DFT results

1. rutile O₂Ti (space group P4₂/mnm, #136), Cu_Ti, charge -1, spin 1, about D2h symmetry, nucleus: Ti with 6 O at 1.90 to 1.99 Å, 2.92 Å from the atom with the most spin, mean of 2 alike: r²SCAN on HSE06 geometries (remark: hardly checked against measurements for such a metal; in a test radical the isotropic part was over 25% off the all-electron value) isotropic hyperfine parameter a for ⁴⁷Ti 1.14 MHz, ⁴⁷Ti anisotropic hyperfine coupling b (A∥ = a + 2b) 0.19 MHz